| Formula | Space group | System | Theory | Remark | Result |
|---|---|---|---|---|---|
| amorphous In-Ga-Zn oxide (In:Ga:Zn = 2:1:3) | - | Zn atom (bonded to 4 O; 3.73 Å from the defect) at an O vacancy (charge +2; the missing O was bonded to 2 In and 2 Zn; nearest metals Zn at 2.1 Å, In at 2.3 Å, In at 2.3 Å, Zn at 2.4 Å and Zn at 3.5 Å) | DFT (r2SCAN) | not checked against measurements; a learned potential made the glass; without the cell's charged background, about 0.2 eV higher per unit of positive charge; with the core hole its sign may differ | initial-state Zn 1s binding-energy shift (relative to its element's mean in the defect-free film) 0.19 eV; initial-state Zn 1s binding-energy shift (relative to the same atom without the defect) -0.03 eV |
| cubic Zn4SeS3 | P-43m | Si_Zn defect, ordered compound, μi set to the pure elements | rev-vdW-DF2 with HSE06 band edges | not checked against measurements | formation energy with Fermi level in mid gap 1.89 eV; most stable charge with Fermi level in mid gap 2 e |
| pristine β-Ga2O3(010) | - | surface Ga atom (bonded to 4 O; 0.7 Å below the adsorbate-free surface's top heavy atom) beside reacted H2 (split into H (on Ga) and H (on O)), θ = 0.73 nm⁻² | r2SCAN ΔSCF on r2SCAN+rVV10 geometries | its lab check passed, but had no case like this; the surface is metastable, as it has a lower form; its calibration, in a metal, may not carry over; other products may be lower | core-level Ga 2p3/2 binding energy (from the vacuum level of the adsorbate-free surface, calibrated to one measured line) 1124.05 eV |
| short-circuited W(110)/Pca2_1-HfO2(001)/W(110) heterostructure | - | 8 cation planes thick, bcc W strained to fit the film, abrupt single-domain model, polarization counted from cubic fluorite, with 1/2 H added for each outermost cation at its top interface, polarized away from the top interface, at the interface that the polarization points toward | r2SCAN+rVV10 | not checked against measurements | distance from the film's outermost cations to the electrode's first plane 2.56 Å; buckling of the electrode's first plane 0.35 Å; Bader charge of the nearer half of the electrode -0.15 e/nm²; mean Bader charge of the film's outermost O -1.25 e; greatest height of the film's O beyond its outermost cations 0.88 Å |
| the aqueous cleavage of the Si-O bond of SiF3-OSiH3 (a cluster model of SiO2) by acid hydrolysis with H3O⁺ | - | 2 further explicit waters, etchant at 1 mol/L, associative path | ωB97M-V/C-PCM//B3LYP-D4 | this method missed its lab check; the change with temperature is unreliable; probably too high, as the hydronium must stay beside the bond | log10 of the Eyring rate per bond in s⁻¹ (80 °C, 1 mol/L of etchant) -2.0; log10 of the Eyring rate per bond in s⁻¹ (160 °C, 1 mol/L of etchant) -0.9 |
| wurtzite AlN | - | K_Al defect, charge -1, spin 1/2, about Cs symmetry, nucleus: Al with 4 N at 1.87 to 1.91 Å, 1.91 Å from the atom with the most spin | PBEsol on HSE06 geometries | - | quadrupole coupling eQVzz/h of ²⁷Al 6.10 MHz; net spin on the atom (in its Voronoi cell) 0.004 electrons |
| rhombohedral YOF | R-3m | interstitial Ag | r2SCAN with HSE06 band edges | a lower state may be missing; the carriers may be the host's own; a charge may not be stable; a further charge may be stable | highest stable charge 3 e |
| CH2CHCCH on Al-terminated NiAl(100) | - | - | RPBE//rev-vdW-DF2 | the same calculation in rev-vdW-DF2 missed its lab check | adsorption energy (negative if bound) -2.83 eV; formation energy (against CH4(g) and H2(g)) 4.29 eV |
| β-Si3N4(0001) with 6.0 NH2 and 6.0 NH per nm² | - | reaction N-H* + Ti(OMe)4 → N-Ti(OMe)3* + MeOH (first ligand exchange), 1.50 nm² cell | r2SCAN+rVV10 | - | length of the new Ti-N bond in the product 1.89 Å |
| bare wurtzite ZnO(10-10) | - | ordered monolayer of the phosphonic acid C2H7O3P (R-PO(OH)2 → RPO3H* + H*, R = ethyl, H* on a surface anion), 3.98 molecules per nm², 2 per cell | BEEF-vdW on rev-vdW-DF2 geometries | this kind of calculation missed its lab check; such changes were mostly too negative; a proton has passed between the heads, so the equation gives their average form | change in work function on coating (the step in the vacuum level, with no band bending) -0.11 eV |
| bare amorphous Al2O3 | - | O atom (in C2H3O2; bonded to C, and to Al of the surface) of reacted acetic acid (split into C2H3O2 (on Al) and H (on O)), coverage 0.90 per nm² | HSE06 ΔSCF on r2SCAN+rVV10 geometries | one small patch, and a learned potential made the glass; other products may be lower | core-level O 1s binding energy (from the vacuum level of the adsorbate-free surface, calibrated to one measured line) 538.03 eV; core-level O 1s binding-energy shift (relative to the substrate's own line) 1.21 eV |
| cubic perovskite SrTiO3 | - | Ag_i defect | DFT (r2SCAN) | - | Bader charge of the Ag atom (defect charge +3) 1.06 e; Bader charge of the Ag atom (defect charge +2) 0.80 e; Bader charge of the Ag atom (defect charge +1) 0.53 e |